We ran G0W0 with spin-orbit coupling on LuAgTe2 (space group P3m1) and found that its theoretical energy gap is 1.86 eV. When M'-type TaLuO₄ is calculated with r²SCAN+U, the G is 70 GPa and the tensile modulus is 180 GPa. We ran r²SCAN+rVV10 on stannite CdCu₂SiTe₄ and found that its r2SCAN-BTE phonon thermal conductivity at 300 K, maximised over all directions is 5.37 W/m·K. When VTiB₄ (space group P6/mmm, #191) is calculated with r2SCAN meta-GGA, the enthalpy of formation is -0.94 eV per atom.